Q: What does DFT (r2SCAN) give for an interstitially incorporated O2 molecule in amorphous indium-zinc oxide (In:Zn molar ratio of 1:1) (charge 0, as a triplet O2 molecule, with O bonded to no metal, and O bonded to In at 2.41 Å, In at 2.62 Å) (remark: a learned potential made the glass)?
A: The O–O bond length is 1.237 Å, the ω_max of the defect (harmonic, host fixed) is 1345 cm⁻¹ and the mean q_Bader of that O is -0.15 e.